Computed values

With r2SCAN, we obtain for monoclinic DySCl in No. 14 (at a temperature of 300 K) a median free path (heat carriers) of 17 nm, a median speed (heat carriers) of 2.1 km/s and a median lifetime (heat carriers) of 8.1 ps.
With r2SCAN+U, we obtain for orthorhombic CaNi2O3(O2) in No. 59 (at a temperature of 300 K) a median free path (heat carriers) of 51 nm, a median speed (heat carriers) of 3.6 km/s and a median lifetime (heat carriers) of 11 ps.
Calculations on orthorhombic YVS3 (yttrium vanadium sulfide) in No. 62 (at a temperature of 300 K) with r2SCAN yield a median free path (heat carriers) of 23 nm, a median speed (heat carriers) of 2.7 km/s and a median lifetime (heat carriers) of 7.4 ps.
With r2SCAN, we obtain for layered perovskite Ca3Ti2O7 (at a temperature of 300 K) a median free path (heat carriers) of 17 nm, a median speed (heat carriers) of 3.7 km/s and a median lifetime (heat carriers) of 4.3 ps.